## Cd3ZnSe4 (Pm), ε_[100] = +2.4%, uniaxial
DFT (r2SCAN) results
calculated E_g^dir: 1.047 eV

## Cs2InBiCl6 (P4/mmm), [110], [001] shear strain component = +1.5%
DFT-LDA results
remark: doubtful
density of states within about 0.2 eV of the Fermi energy: 0.164 states/eV per atom